{"formula": "ScCrO4", "sg": "Cmm2, no. 35", "xc": "Boltzmann equation in r2SCAN+U", "share of the lattice thermal conductivity that is tunnelling between modes at 300 K by the Boltzmann equation in r2SCAN+U [%]": 8.62, "mean width of the phonons, as a share of their frequency, at 300 K by the Boltzmann equation in r2SCAN+U [%]": 4.55}